1. TiMoCN (Cm): DFT-PBEsol formation enthalpy -0.65 eV per atom